RuIrAu2 [I-4m2, no. 119] by OFR2 -> density of states within about 0.2 eV of the Fermi level 1.210 states/eV per atom, mean Fermi velocity 2.676 10⁵ m/s
Ni3In [P63/mmc], -2.4% uniaxial strain along [1-100], other dimensions held by r2SCAN+rVV10 -> density of states within about 0.2 eV of the Fermi level 0.841 states/eV per atom, spin polarisation near the Fermi level -62.67 %, largest spin moment on one atom 0.335 μB, energy relative to the unstrained cell 6.249 meV/atom, uniaxial stress, positive in tension -6.902 GPa